DFT results

We ran r2SCAN on In and Ni on each other's sites in LaNiIn (P-62m) (charge: 0) and found that its antisite pair formation energy (nearby sites) is 1.21 eV.
We ran r2SCAN on the Ca–Zn antisite pair in Zn3Ca3Te2O12 garnet (charge: 0) and found that its antisite pair formation energy (nearby sites) is 2.88 eV.